Task: estimate the r²SCAN+rVV10 result for ZrTi2Ba3O9 (Cmmm) (remark: doubtful).
Answer: hole effective mass m_h* harmonically averaged over directions 1.399 m₀

Task: estimate the GGA-PBE result for Ti2AlLiO6 (Pmm2) (remark: doubtful).
Answer: hole effective mass m_h* harmonically averaged over directions 3.593 m₀

Task: estimate the DFT-LDA result for ordered Hf0.5Zr0.5GeO4 (Pmm2).
Answer: hole effective mass m_h* harmonically averaged over directions 1.558 m₀

Task: estimate the r²SCAN+rVV10 result for ordered LaGa0.5Al0.5O3 (R-3) (keeping the In2GaAlO6 lattice).
Answer: hole effective mass m_h* harmonically averaged over directions 1.166 m₀

Task: estimate the r²SCAN result for a 2D sheet of ordered W0.5Mo0.5Se2 (biaxial in-plane strain ε = +1%).
Answer: hole effective mass m_h* harmonically averaged over directions 0.486 m₀, strain energy per atom 2.747 meV/atom and average in-plane stress σ_2D (+ tensile, − compressive) 1.446 N/m

Q: What does r²SCAN give for Pb2HfTiO6 (Amm2)?
A: The hole effective mass m_h* harmonically averaged over directions is 0.563 m₀.

Q: What does r²SCAN give for ordered Hf0.5Zr0.5O2 (P-4m2) ((001)-plane biaxial strain: +1.6%) (remark: doubtful)?
A: The hole effective mass m_h* harmonically averaged over directions is 1.462 m₀.

Q: What does GGA-PBEsol give for cassiterite (stannic oxide) (pressurized to 8 GPa)?
A: The hole effective mass m_h* harmonically averaged over directions is 1.327 m₀.

Task: estimate the r²SCAN result for ordered Ga0.25Al0.75N (P-4m2) (-3.6% (110) biaxial strain, out-of-plane dimension fixed) (remark: doubtful).
Answer: hole effective mass m_h* harmonically averaged over directions 0.718 m₀

Q: What does GGA-PBEsol give for Al2GaLuO6 (R3)?
A: The hole effective mass m_h* harmonically averaged over directions is 3.159 m₀.

Q: What does GGA-PBEsol give for CuScS2 (P3m1)?
A: The hole effective mass m_h* harmonically averaged over directions is 0.467 m₀.

Q: What does GGA-PBE give for Al3YLa2O9 (Cmmm)?
A: The hole effective mass m_h* harmonically averaged over directions is 0.867 m₀.

Task: estimate the rev-vdW-DF2 result for Ca2Sr2As2O (Cmm2) ((100)-plane biaxial strain: -2%).
Answer: hole effective mass m_h* harmonically averaged over directions 0.451 m₀

Task: estimate the GGA-PBEsol result for dolomite-type CaB2SnO6.
Answer: hole effective mass m_h* harmonically averaged over directions 2.440 m₀

Q: What does PBE+D3 give for PbSnO3 (lead metastannate) (R32)?
A: The hole effective mass m_h* harmonically averaged over directions is 0.958 m₀.

Q: What does r²SCAN give for ordered GeZr0.5Ti0.5O3 (Pmm2) (remark: doubtful)?
A: The hole effective mass m_h* harmonically averaged over directions is 0.657 m₀.